DFT results

r²SCAN+rVV10 gives ZB AlN containing 25% magnesium and 8.33% tungsten (cation basis) (0 GPa, Al₃₂Mg₁₂W₄N₄₈ quasirandom supercell, single configuration) (remark: the same calculation in HSE06 missed its lab check) a theoretical E_gap (counting any defect levels) of 1.48 eV. DD-PBE0 on r²SCAN+rVV10 geometries gives perovskite SrTiO3 with 1 Ca for Sr and 1 Zr for Ti in 8 formula units (one quasi-random cell, stress-free, space group P1) (remark: not checked against measurements) a theoretical E_gap of 3.79 eV. HSE06 on r²SCAN+rVV10 geometries gives ZB AlN containing 12.5% beryllium and 12.5% germanium (cation basis) (0 GPa, Al₃₆Be₆Ge₆N₄₈ quasirandom supercell, single configuration) (remark: this method missed its lab check) a theoretical E_gap (counting any defect levels) of 3.97 eV. PBEsol gives zinc blende ZnS doped with 8.33% Cd on the cation sites (0 GPa, Zn₄₄Cd₄S₄₈ quasirandom supercell, single configuration) (remark: the same calculation in HSE06 missed its lab check) a theoretical E_gap (counting any defect levels) of 1.95 eV. HSE06 on r²SCAN+rVV10 geometries predicts that antipolar Pbca-ZrO₂ with 3.12% of the host cations replaced by silicon and 3.12% by cerium (0 GPa, Zr₃₀SiCeO₆₄ quasirandom supercell, single configuration) (remark: not checked against measurements) has a theoretical E_gap (counting any defect levels) of 3.98 eV. HSE06 on r²SCAN+rVV10 geometries predicts that ZB AlN containing 16.7% gallium and 16.7% gadolinium (cation basis) (0 GPa, Al₃₂Ga₈Gd₈N₄₈ quasirandom supercell, single configuration) (remark: this method missed its lab check; 4f levels left out) has a theoretical E_gap (counting any defect levels) of 3.95 eV. HSE06 on r²SCAN+rVV10 geometries predicts that Hf₀.₅Zr₀.₅O₂ (polar orthorhombic, Pca2_1) co-doped with La on 6.25% and Gd on 6.25% of cation sites, with charge-compensating vacancies on 3.12% of the O sublattice (stress-free, single Hf₁₄Zr₁₄La₂Gd₂O₆₂ special quasirandom structure, collective polarization reversal through the Pbcm intermediate with oxygen crossing the cation planes) (remark: 4f levels left out) has a theoretical E_gap (at the transition state) of 4.81 eV. HSE06 on r²SCAN+rVV10 geometries predicts that w-ZnO:Ca with Ca at 8.33% of cation sites ((0001) film, in-plane biaxial strain -1%, a single quasi-random Zn₄₄Ca₄O₄₈ configuration, best (lowest) unconstrained path found for reversing P in 48 f.u.) has a theoretical E_gap (at the transition state) of 2.75 eV. HSE06 on r²SCAN+rVV10 geometries gives aluminum-doped wurtzite ZnO (8.33% of the cation sites) with 4.17% compensating cation vacancies (0 GPa, Zn₄₂Al₄O₄₈ quasirandom supercell, single configuration) (remark: this method missed its lab check) a theoretical E_gap (counting any defect levels) of 2.48 eV. HSE06 on r²SCAN+rVV10 geometries predicts that B-doped rutile TiO₂ with 1 B replacing Ti and 1 interstitial H per 16 formula units (lowest-energy config. found, stress σ = 0, s.g. P1) (remark: not checked against measurements; the rutile cell can't hold a distortion that may lower it) has a theoretical E_gap of 3.51 eV. LDA gives In-doped CaTiO₃ perovskite with 1 In on Ti sites and 1 interstitial hydrogen per 8 f.u. (lowest-energy config. found, stress σ = 0, s.g. P1) (remark: not checked against measurements) a theoretical E_gap of 2.28 eV. HSE06 on r²SCAN+rVV10 geometries predicts that anatase TiO2 with 1 P for Ti and 1 N for O in 16 formula units (lowest arrangement found, stress-free, space group P1) (remark: not checked against measurements) has a theoretical E_gap of 3.41 eV.